Simulation summary

| crystal | symmetry | system | theory | remark | result | observed |
|---|---|---|---|---|---|---|
| ordered Ga0.5Al0.5As0.75P0.25 | Pm, No. 6 | - | r2SCAN+D3(BJ) | doubtful: it includes the strain energy of another functional's geometry | energy of mixing from GaAlAs2 and GaAlP2 in the Pmc21 structure 4.847 meV/atom | - |
| cesium iodide CsI | Fm-3m, No. 225 | (001) slab, 3.8-Å-thick slab | hybrid DFT (HSE06) | - | ionization energy 6.03 eV | CsI (Pm-3m): ionisation energy = 6.4 eV (photoemission threshold) |
| AsSbSeTe2 | Imm2, No. 44 | - | DFT-PBE | - | density of states within about 0.4 eV of the Fermi level 0.565 states/eV per atom | - |
| ordered In0.25Ga0.25Al0.5N | P-42m, No. 111 | neutral nitrogen self-interstitial, supercell of 64 atoms | DFT-PBE | - | net spin moment of the cell 1 μB; largest spin moment on one atom 0.488 μB | - |
| Pt-Fe-Co-Ni compound PtFeCoNi5 | Immm, No. 71 | - | DFT-PBEsol | - | density of states within about 0.4 eV of the Fermi level 1.141 states/eV per atom; spin polarisation near the Fermi level -58.06 %; largest spin moment on one atom 2.906 μB; energy of mixing from PtFeNi6 and PtFeCo6 in the Fm-3m structure 2.261 meV/atom | - |
| tantalum germanide TaGe2 | P3_212, No. 153 | neutral tantalum on the germanium site, supercell of 27 atoms | DFT-PBEsol | - | density of states within about 0.4 eV of the Fermi level 0.355 states/eV per atom | - |
| cobalt magnesium zinc oxide CoMgZn3O5 | Imm2, No. 44 | - | rigid-ion Morse (force field) | - | bulk modulus 180 GPa | - |
| WMo | Imma | (010) surface, 4.4 Å film | DFT-PBE | - | work function 4.63 eV | - |
| sapphire (Al2O3) | - | (0001) slab, 8.7-Å-thick slab | HSE06@PBE | - | ionization energy 7.97 eV | - |
| As5In7P2 | R3m, No. 160 | neutral arsenic vacancy (site 2 of 5), supercell of 42 atoms | r2SCAN+D3(BJ) | - | largest spin moment on one atom 0.067 μB | - |
| ZrO2 | P42/nmc | (100) surface, 5.4 Å film | revPBE | - | electron affinity 2.22 eV | ZrO2 (phase not stated): electron affinity = 2.4 eV |
| lanthanum scandium silicide LaScSi | I4/mmm, No. 139 | (100) slab, 4.3-Å-thick slab | DFT-PBE | - | surface energy 1.00 J/m2 | - |